Q: What does r2SCAN give for CeNiCu (C2/m, no. 12)?
A: The atomic volume is 17 Å3/atom.

Q: What does r2SCAN give for Ba8Zn7Tc(CO3)8F16 (P-6, no. 174)?
A: The atomic volume is 13 Å3/atom.

Task: estimate the BEEF-vdW, on RPBE's structures result for a CaYCu4Si4(103) slab (P4/mmm, no. 123).
Answer: ΔE_ads of H* (DFT, BEEF-vdW) -0.28 eV, ΔE_ads of S* (DFT, BEEF-vdW) -2.12 eV and BEEF-vdW adsorption energy of H relative to that of S 1.84 eV

Task: estimate the r2SCAN result for the (30-1) surface of CaZn31O16Se16 (C2).
Answer: E_surf 0.5 J/m^2

Q: What does r2SCAN give for the (310) surface of Cu2SiS3 (Cmc21)?
A: The E_surf is 0.4 J/m^2.

Q: What does r²SCAN+rVV10 give for an Ag2CuSbSe4(111) slab (I-42m, no. 121)?
A: The E_surf is 0.4 J/m^2.

Task: estimate the r²SCAN+rVV10 result for AgAsS (Pnma, no. 62).
Answer: particle elongation (Gibbs–Wulff construction) 1.11, degree of flatness of the equilibrium particle shape 1.041, dominant facet family's share of the equilibrium crystal shape (ECS) area 23 %, weighted surface energy γ̄ (Wulff shape) 0.50 J/m^2 and formation energy E_f of 5 nm NPs -0.007 eV atom⁻¹

Q: What does evGW0 from r²SCAN give for double perovskite Sr2ScSbO6 (P2_1/c, no. 14)?
A: The evGW0 direct band gap is 6.88 eV.

Q: What does r2SCAN give for Ta5Ni (C2/m, no. 12)?
A: The formation enthalpy is 0.0 eV atom⁻¹.

Q: What does r²SCAN+rVV10 give for Y4IrTe3 (Cmmm, no. 65)?
A: The magnetization M is 0.0 Bohr magnetons per atom.

Task: estimate the r2SCAN result for the (100) surface plane of eta-phase (Nb3Ni2Si) (non-spin-polarized).
Answer: work function Φ 4.6 eV

Task: estimate the r²SCAN+D4 result for HfBi (P4/nmm, no. 129).
Answer: mass density 12.03 g/cm³ and total density of states (TDOS) at EF 0.546 per eV per atom

Task: estimate the HSE06 result for AuAsO4 (C2/c, no. 15).
Answer: calculated band gap Eg 3.7 eV

Q: What does RPBE give for an Y2AuZn16(0001) slab (R3m, no. 160)?
A: The DFT-RPBE adsorption energy E_ads of O is -0.97 eV, the DFT-RPBE adsorption energy E_ads of C is 2.29 eV and the RPBE adsorption energy difference E_ads(C) − E_ads(O) is 3.26 eV.

Task: estimate the r2SCAN result for NaVTeO6 (P-31c, no. 163).
Answer: bulk modulus K 67 GPa

Q: What does r2SCAN give for HfZr4N (P6_3/mmc, no. 194)?
A: The magnetization M is 0.0 Bohr magnetons per atom.